Computed values

Within DFT-HSE06, FeBr4 (space group No. 65) is found to have a calculated energy band gap of 0.00 eV.

Within r2SCAN+rVV10, CoZnSn2O6 (space group No. 146) is found to have an average volume per atom of 11.3 A^3/atom.

Within r2SCAN+D3(BJ), HfSn3S3Se5 (space group No. 156) (+0.5% strain applied along the [11-20] axis) is found to have a cell length a of 3.751 Å, a length of lattice vector c of 24.45 Å, a crystal density of 5.699 g/cm3, an avg. NN distance rNN of 2.633 Å, a shortest bond length from Sn to its first coordination sphere of 2.596 Å and a longest Sn–neighbour distance in the first coordination sphere of 2.694 Å.

TiSi4TaC6 (space group No. 156) was studied in DFT (LDA) (remark: doubtful: the average over energy may be far from the value at the Fermi level itself, and can even change the other way), where its DOS within ~0.4 eV of EF equals 0.179 states/eV per atom.

Ti2V2Au (space group No. 139) was studied in MACE-MPA-0 (machine-learned potential), where its lowest Γ-point phonon frequency excluding acoustic modes (imaginary reported as negative) equals 89.53 cm⁻¹.

Within DFT-PBEsol, 2H-BaNiO3 (space group No. 194) (-0.75% biaxial strain parallel to (10-10)) is found to have a lowest Γ-point phonon frequency excluding acoustic modes (imaginary reported as negative) of 12.26 cm⁻¹.

ZrAuZn2 (space group No. 123) was studied in DFT (LDA), where its average volume per atom equals 16.4 A^3/atom.

Sc4As3Te (space group Cmmm) was studied in PET-MAD-S 1.6 (machine-learned potential), where its K0 equals 79 GPa.

Ga7P2As3Sb2 (space group No. 160) was studied in PET-MAD-S 1.6 (machine-learned potential), where its K0 equals 62 GPa.

Within PET-OMat-S (machine-learned potential), MgHg4STe4 (space group No. 44) is found to have an average volume per atom of 34.0 A^3/atom.

Mo4S2Se5Te (space group No. 156) was studied in GFN1-xTB (tight binding) (remark: doubtful: it relaxed to a cell whose proportions differ from the given one's by over 8%), where its C44 equals 13.13 GPa and its polycrystalline Poisson's ratio ν (Hill average) equals 0.294.

Within DFT (LDA), TiMoGeC3 (space group P3m1) (-1.6% biaxial strain in the (0001) plane) is found to have a DOS within ~0.4 eV of EF of 0.209 states/eV per atom.